Simulation summary

With r2SCAN meta-GGA, we obtain for Ru3AuAl4 (Pmmm) a field gradient Vzz (Au) of 34.3 ×10²¹ V/m², a field gradient's asymmetry (Au) of 0.24, a quadrupole coupling size (Au) of 454 MHz and a highest NQR line (Au) of 229 MHz.